1. amorphous InGaZnO4, O atom (bonded to 1 In, 1 Ga and 2 Zn; 2.98 Å from the defect) at an O vacancy holding one H (charge +1; as H on metal; the missing O was bonded to 1 In and 3 Zn; nearest metals Zn at 1.8 Å, Zn at 2.0 Å, In at 2.2 Å, Zn at 2.6 Å and Ga at 3.3 Å): LAK on r²SCAN geometries (remark: such values missed their lab check; a learned potential made the glass) ¹⁷O quadrupole coupling constant (C_Q) 3.28 MHz